Cd substituting for Al in AlNbO4 in I41md (1 in 6) was studied in hybrid DFT (HSE06), where its substitution energy equals 7.32 eV.

The (100) surface of BaPd2SnSb in P4/nmm (7.0 Å film) was studied in HISS, where its calculated band gap equals 0.00 eV.

intermetallic Ti5Co in No. 194 was studied in hybrid DFT (HSE06) (remark: doubtful: it includes the strain energy of another functional's geometry), where its energy of formation equals 0.03 eV per atom.

Y3Zn2Si4 in C2/m was studied in DFT-PBEsol (remark: without LO-TO splitting), where its top optical phonon equals 444 cm⁻¹.

Within DFT (r2SCAN), intermetallic Ti2MoPd in No. 225 is found to have a density of states within about 0.2 eV of the Fermi level of 0.426 states/eV per atom and a mean Fermi velocity of 3.915 10⁵ m/s.

A nanosheet of BSe in No. 42 (2-layer) was studied in HSE06+D3 (remark: doubtful), where its mean electron mass equals 0.29 electron masses.

Within DFT-PBEsol, a neutral N vacancy in AlB3N4 in P-43m (64-atom cell, from the pure elements) is found to have a defect formation energy of 4.70 eV.

Neutral antisite magnesium on the ruthenium sublattice in intermetallic Mg2RuSn in No. 194 (32-atom supercell, referenced to the pure elements) was studied in DFT-PBEsol, where its defect formation energy equals 0.64 eV.

Sr3InAlSi2 (strontium indium aluminum silicide) in No. 44 was studied in DFT (LDA), where its calculated band gap equals 0.00 eV.

AlInBi4Se8 in P2/m was studied in MACE-MPA-0 (machine-learned potential), where its elastic Debye temperature equals 151.1 K.

A substitutional sulfur impurity at the oxygen site in La2Cd2PSbO2 in No. 99 (substitution level 1/8) was studied in DFT (r2SCAN), where its lattice constant a equals 4.316 Å, its lattice constant c equals 9.528 Å, its mean distance from the doped site to its 4 nearest neighbours equals 2.682 Å and its change in volume per atom equals 3.104 %.

A substitutional rhenium impurity at the molybdenum site (next to 2 Mo and 6 V) in intermetallic V3Mo4 in No. 148 (substitution level 1/16) was studied in DFT (r2SCAN), where its lattice constant a equals 11.48 Å, its lattice constant c equals 5.323 Å, its mean distance from the doped site to its 8 nearest neighbours equals 2.657 Å and its change in volume per atom equals -0.206 %.

Within hybrid DFT (HSE06), ordered Sr0.5Ca0.5CuAs in No. 164 is found to have a calculated widest gap near the Fermi level of 0.537 eV and a calculated gap between filled and empty levels of 0.537 eV.

Within DFT (r2SCAN), ordered In0.2Ga0.6Al0.2Sb(010) in No. 8 (4.4 Å thick) is found to have an electron affinity of 3.77 eV.

Within hybrid DFT (HSE06), a substitutional aluminum impurity at the gallium site (5-fold site) in intermetallic Ca2Pt4AgGa3 in No. 115 (substitution level 1/12) is found to have a density of states within about 0.4 eV of the Fermi level of 0.295 states/eV per atom.

The (100) surface of MgHg2Te3 in Cmc21 (13.7 Å film) was studied in DFT-PBEsol, where its surface energy equals 0.14 J/m².

A substitutional arsenic impurity at the nitrogen site in Ti3ZnN (titanium zinc nitride) in No. 194 (substitution level 1/6) was studied in hybrid DFT (HSE06), where its density of states within about 0.4 eV of the Fermi level equals 0.321 states/eV per atom.

Within hybrid DFT (HSE06), neutral antisite copper on the magnesium sublattice (site 2 of 3) in intermetallic Mg3PdCu in No. 63 (30-atom supercell, referenced to the pure elements) (remark: doubtful: it includes the strain energy of another functional's geometry) is found to have a defect formation energy of 0.67 eV.

A neutral Ga vacancy (next to 1 In, 2 Se and 1 Te) in a sheet of In2GaTeSe2 (36-atom cell, from the pure elements) was studied in r2SCAN+rVV10 (remark: doubtful: it includes the strain energy of another functional's geometry), where its defect formation energy equals 2.14 eV.

Within DFT (LDA), intermetallic RhPt4(10-11) in No. 166 (4.8 Å thick) (remark: doubtful: it includes the strain energy of another functional's geometry) is found to have a surface energy of 2.61 J/m².

Within r2SCAN+SOC, a neutral Nb vacancy (site 2 of 2) in Nb4GaC2 in R-3m (28-atom cell, from the pure elements) is found to have a defect formation energy of 3.26 eV.

Within WC, intermetallic Ti3MoRuCo in No. 99 is found to have a density of states within about 0.4 eV of the Fermi level of 0.800 states/eV per atom.

Within DFT (r2SCAN), Ti3Nb3Ge2Si(10-10) in No. 189 (5.9 Å thick) is found to have a surface energy of 2.40 J/m².

Within DFT-PBEsol, intermetallic TaW3Mo4(100) in No. 71 (7.9 Å thick) is found to have a work function of 4.24 eV.